First-principles data

When the (11-20) surface of MgGeN2 [P3m1] (12.8 Å film) is calculated with vdW-DF-C09, the E_vac − E_CBM is 3.88 eV.

When In2Ga2AlP5 [R3m] is calculated with revPBE+D3(BJ) (remark: doubtful: it includes the strain energy of another functional's geometry), the formation energy is -0.30 eV/atom.

When YNbO4 [P2/c] is calculated with DFT-PBE, the formation energy is -3.24 eV/atom.

When Cu substituting for Cd in CdCr2S4 [I41/amd] (1 in 4) is calculated with BLYP, the total spin magnetic moment of the cell is 23 μ_B and the maximum spin magnetic moment on a single atom is 2.755 μ_B.

We ran DFT-PBEsol on a neutral Mg-on-Zn antisite in MgZnO2 [P4/mmm] (under -0.75% of biaxial strain in the (001) plane, 32-atom cell, from the pure elements) and found that its defect formation enthalpy ΔHf is -2.84 eV.

We ran DFT-PBE on a (11-20) slab of CoCu [P-6m2] (3.7 Å thick) and found that its work function Φ is 4.47 eV.

We ran DFT-PBEsol on Y2GaInN4 [R-3m] and found that its average volume per atom is 12.6 A^3/atom.

When a neutral carbon self-interstitial in CaCH2O3Cl [C2/m] (supercell of 32 atoms) is calculated with HSE06@PBE, the calculated widest band gap in the vicinity of the Fermi level is 3.211 eV and the calculated electronic gap between occupied and empty levels is 3.211 eV.

We ran optB88-vdW on a tantalum atom occupying a lutetium lattice site in LuOs2 [P63/mmc] (25% Ta doping) and found that its electronic density of states near the Fermi level (within about 0.4 eV) is 0.905 states/eV per atom.

We ran DFT (LDA) on a sheet of BO2N [Pmm2] (2 layers) and found that its calculated VBM–CBM gap is 0.00 eV.

When a (001) film of Ir (≈10 Å thick, Ir → Co substitution at the outermost Ir sites) is calculated with vdW-DF, the work function Φ is 3.89 eV.

We ran DFT-PBEsol on a (100) slab of alpha-cristobalite SiO2 (5.0 Å thick) and found that its surface energy is 0.66 J m⁻². As measured, SiO2 (amorphous) has a mean surface energy of 0.27 J/m² (surface enthalpy).

We ran DFT-r2SCAN on a (100) slab of RuPt [Pmn21] (8.2 Å thick) and found that its electronic density of states near the Fermi level (within about 0.2 eV) is 1.365 states/eV per atom.

When a neutral missing sulfur atom (next to 3 Ta) in TaMoS4 [P-6m2] (supercell of 24 atoms) is calculated with PBE+D3(BJ), the avg. 1NN radial relaxation around the defect (+ outward, − inward) is 0.142 angstrom and the maximum host-atom displacement is 0.303 angstrom.

When Ga2Al3As4Sb [Cm] is calculated with DFT-PBE, the cell length a is 7.158 angstrom, the lattice parameter b is 4.134 angstrom and the length of lattice vector c is 17.05 angstrom.

When the (100) surface of Hf2N2O [C2/m] (17.8 Å film) is calculated with DFT-PBEsol, the surface energy is 1.74 J m⁻².